Task: estimate the the study of adsorption in HSE06 (starting from r2SCAN's structures) result for the (01-18) surface of Hf2CN (R-3m).
Answer: adsorption energy of H by HSE06 -0.32 eV

Task: estimate the the study of adsorption in HSE06 (starting from r2SCAN's structures) result for the (001) surface of SrHfO3 (Pnma).
Answer: adsorption energy of H by HSE06 0.76 eV

Task: estimate the the study of adsorption in HSE06 (starting from r2SCAN's structures) result for the (10$\bar{1}$) surface plane of Al$_2$O$_4$Sr (P2$_1$, No. 4) (remark: at this coverage).
Answer: adsorption energy of H by HSE06 0.76 eV

Task: estimate the the study of adsorption in HSE06 (starting from r2SCAN's structures) result for the (100) surface plane of Mo$_3$O$_{12}$Y$_2$ (Pba2, No. 32).
Answer: adsorption energy of H by HSE06 0.48 eV